Computed values

At the r²SCAN level, diffusion of the pair of substitutional Mg and a vacancy on Ni sites along the Σ5 (310)[001] symmetric tilt grain boundary in CsCl-type NiAl (remark: not checked against measurements) shows a segregation energy referenced to the identical defect in bulk NiAl (negative values favor segregation) of -2.12 eV.